{"compound": "ZrGeSe3S", "space_group": "No. 36", "system": "at 300 K", "method": "r²SCAN+rVV10", "frequency below which heat is carried (50%) [cm-1]": 51, "frequency below which heat is carried (90%) [cm-1]": 106}
{"compound": "CrSbSe", "space_group": "P213", "system": "at 600 K", "method": "DFT (r2SCAN)", "frequency below which heat is carried (50%) [cm-1]": 55, "frequency below which heat is carried (90%) [cm-1]": 84}
{"compound": "PdSnF6", "space_group": "P-31c", "system": "at 600 K", "method": "DFT (r2SCAN)", "frequency below which heat is carried (50%) [cm-1]": 46, "frequency below which heat is carried (90%) [cm-1]": 129}
{"compound": "FeInF6", "space_group": "P-31c", "system": "at 600 K", "method": "r²SCAN+U", "frequency below which heat is carried (50%) [cm-1]": 54, "frequency below which heat is carried (90%) [cm-1]": 144}
{"compound": "magnesium telluride Mg2Te3", "space_group": "No. 15", "system": "at 300 K", "method": "r²SCAN+rVV10", "frequency below which heat is carried (50%) [cm-1]": 35, "frequency below which heat is carried (90%) [cm-1]": 96}
{"compound": "SrCdB2O5", "space_group": "C2/c", "system": "at 600 K", "method": "DFT (r2SCAN)", "frequency below which heat is carried (50%) [cm-1]": 44, "frequency below which heat is carried (90%) [cm-1]": 136}
{"compound": "LaTiAsO2", "space_group": "Cmcm", "system": "at 600 K", "method": "DFT (r2SCAN)", "frequency below which heat is carried (50%) [cm-1]": 77, "frequency below which heat is carried (90%) [cm-1]": 201}
{"compound": "barium niobium fluoride BaNbF7", "space_group": "No. 11", "system": "at 300 K", "method": "DFT (r2SCAN)", "frequency below which heat is carried (50%) [cm-1]": 55, "frequency below which heat is carried (90%) [cm-1]": 465}
{"compound": "PdAl", "space_group": "P213", "system": "at 300 K", "method": "DFT (r2SCAN)", "frequency below which heat is carried (50%) [cm-1]": 67, "frequency below which heat is carried (90%) [cm-1]": 108}
{"compound": "cesium cobalt fluoride Cs4Co3F10", "space_group": "No. 2", "system": "at 300 K", "method": "r²SCAN+U", "frequency below which heat is carried (50%) [cm-1]": 29, "frequency below which heat is carried (90%) [cm-1]": 148}
{"compound": "PtGe2Te2S2", "space_group": "No. 12", "system": "at 300 K", "method": "r²SCAN+rVV10", "frequency below which heat is carried (50%) [cm-1]": 43, "frequency below which heat is carried (90%) [cm-1]": 116}
{"compound": "Li3Sr2TaN4", "space_group": "Pnnm", "system": "at 300 K", "method": "DFT (r2SCAN)", "frequency below which heat is carried (50%) [cm-1]": 44, "frequency below which heat is carried (90%) [cm-1]": 124}